Formula, Space group, Theory, Remark, Mixing enthalpy with respect to Pnma BaCaSn and Pnma SrCaSn [meV per atom]
Sn4Ca4Sr3Ba, Pm, WC, doubtful: it includes the strain energy of another functional's geometry, 2.155